{"formula": "TiV2Mn", "sg": "F-43m", "xc": "DFT-PBE", "net magnetic moment [μB/atom]": 0.0}
{"formula": "orthorhombic BaCs₂Te₂", "sg": "Ibam, no. 72", "xc": "r2SCAN+rVV10", "net magnetic moment [μB/atom]": 0.0}
{"formula": "Li2MgSi", "sg": "Fm-3m", "xc": "DFT-PBE", "net magnetic moment [μB/atom]": 0.0}
{"formula": "YHfSbO6", "sg": "P312", "xc": "DFT-r2SCAN", "net magnetic moment [μB/atom]": 0.0}
{"formula": "TiRhZnAl", "sg": "F-43m", "xc": "r2SCANh", "net magnetic moment [μB/atom]": 0.0}
{"formula": "orthorhombic FeO₄Rb₅", "sg": "Pmn2₁, no. 31", "xc": "DFT-r2SCAN", "net magnetic moment [μB/atom]": 0.0}
{"formula": "tetragonal Ca₂Ge₂MnRu", "sg": "P4/nmm, no. 129", "xc": "DFT-r2SCAN", "net magnetic moment [μB/atom]": 0.0}
{"formula": "hexagonal Al₃C₅Zr₃", "sg": "P-6m2, no. 187", "xc": "DFT-r2SCAN", "net magnetic moment [μB/atom]": 0.0}
{"formula": "tetragonal FeS", "sg": "P4₂/mnm, no. 136", "xc": "r2SCAN+rVV10", "net magnetic moment [μB/atom]": 0.0}
{"formula": "hexagonal CsF₄Mo", "sg": "P-62m, no. 189", "xc": "DFT-r2SCAN", "net magnetic moment [μB/atom]": 0.0}
{"formula": "monoclinic Ag₃Ir₂LiO₆", "sg": "C2/m, no. 12", "xc": "DFT-PBE", "net magnetic moment [μB/atom]": 0.2}
{"formula": "β-Ag₂Se", "xc": "HSEsol", "net magnetic moment [μB/atom]": 0.0}